When one impact of a neutral 25 eV Ar atom on fluorinated monoclinic HfO2(-111), with 18.3 F per nm² (incident along the normal, on a line that passes 1.88 Å from F 1.8 Å above the top and 1.18 Å from F 1.2 Å above the top, slab at 0 K) is calculated with DFT-r2SCAN (remark: not checked against measurements; a longer run might end differently; one trajectory, not a mean; too near zero to tell its sign), the E(relaxed slab) + E(departed species at rest) − E(initial slab) − E(free projectile) is 0.04 eV. When one impact of a neutral 15 eV Ar atom on bare Si(100), with buckled dimers (p(2×2)) (incident along the normal, aimed at a point 0.1 Å from the highest Si atom, on a line that passes 0.10 Å from Si at the top and 1.82 Å from Si 1.4 Å below the top, slab at 0 K) is calculated with RPBE on r²SCAN geometries (remark: not checked against measurements; not converged with the k-mesh; one trajectory, not a mean), the E(relaxed slab) + E(departed species at rest) − E(initial slab) − E(free projectile) is 1.45 eV.